{"compound": "the reaction CH3OH* → CH2OH* + H* on Ru(0001) precovered with 3.1 Me-amd per nm²", "system": "1.59 nm² cell, Me-amd: N,N'-dimethylacetamidinate", "method": "RPBE//rev-vdW-DF2", "reverse activation barrier from the separately adsorbed products [eV]": 0.90, "energy of the transition state relative to the gas-phase reactant [eV]": 1.95}